Simulation summary

We ran r²SCAN+SOC on C12H14Br2CdN2 (space group P2_1/c) and found that its valence-band spin splitting is 0.00 meV, its coefficient α of the SOC-induced valence-band spin splitting is 0.00 eV Å, its conduction band spin-splitting energy is 0.00 meV and its conduction band spin splitting parameter αc is 0.00 eV Å.
We ran r²SCAN+SOC on Br2C12F8N2 (space group P2_1/c) and found that its valence-band spin splitting is 0.00 meV, its coefficient α of the SOC-induced valence-band spin splitting is 0.00 eV Å, its conduction band spin-splitting energy is 0.00 meV and its conduction band spin splitting parameter αc is 0.00 eV Å.
We ran r²SCAN+SOC on barium tetragermanate (space group P321) and found that its valence-band spin splitting is 0.00 meV and its conduction band spin-splitting energy is 0.00 meV.
We ran r²SCAN+SOC on Cl6NaTiTl (space group P312) and found that its valence-band spin splitting is 0.00 meV, its conduction band spin-splitting energy is 0.00 meV and its conduction band spin splitting parameter αc is 0.06 eV Å.